Simulation summary

formula  symmetry  case  theory  result
pseudobrookite-type Al2TiO5  -  +1% strain applied along the [001] axis  vdW-DF3-opt2  energy relative to the unstrained cell 0.671 meV/atom; uniaxial stress, positive in tension 2.131 GPa
cubic TiS2  Fd-3m  -2.25% biaxial strain in the (110) plane, other dimensions held  r2SCAN  energy relative to the unstrained cell 8.708 meV/atom; mean in-plane stress, positive in tension -3.333 GPa
SnSi3  Cmcm, orthorhombic  -0.75% equibiaxial strain in (100)  GFN1-xTB (tight binding)  energy relative to the unstrained cell 1.003 meV/atom; mean in-plane stress, positive in tension -0.796 GPa
InAl3Sb2P2  P3m1  +1.5% uniaxial strain along [1-100]  LDA  energy relative to the unstrained cell 1.586 meV/atom; uniaxial stress, positive in tension 1.315 GPa